| Crystal | Case | Method | Remark | Mean energy change of the reaction on going from zero to this coverage [eV] |
|---|---|---|---|---|
| GaN(101̄0) whose top Ga and N atoms carry one OH and one H respectively, after Br has displaced 6.1 OH per nm² | reaction OH(surface) + 1/2 Br2(g) → Br(surface) + 1/2 O2(g) + 1/2 H2(g), 0.99 nm^2 surface supercell | r2SCAN+rVV10 | not checked against measurements | 1.55 |